Computed values

trigonal Mg2HfPt3 [#164] by r²SCAN => volume 16.6 Å³/atom
orthorhombic In2HfO5 [#63], (001) face, 5.4 Å thin film by HSE06 => ionization energy 6.29 eV
La3CBi [Pm-3m] by PBEsol => bulk modulus 66 GPa
trigonal ordered HgS0.75Se0.25 [#156], neutral Hg self-interstitial, 48-atom supercell by r²SCAN => computed gap between filled and empty levels 0.000 eV